Calculated properties

[DFT-r2SCAN] tetragonal Zn3Hg3Se4S2 (space group I-42d, No. 122): density = 6.60 g/cm³, signed distance to the hull of all other phases (positive above) = 44 meV per atom, cohesive energy of the solid = 2.37 eV/atom
[r2SCAN+rVV10] rhombohedral Pd4Lu3 (space group R-3, No. 148): density = 11.87 g/cm³, signed distance to the hull of all other phases (positive above) = -7 meV per atom, cohesive energy of the solid = 5.47 eV/atom, density of states at the Fermi level = 0.36 per eV per atom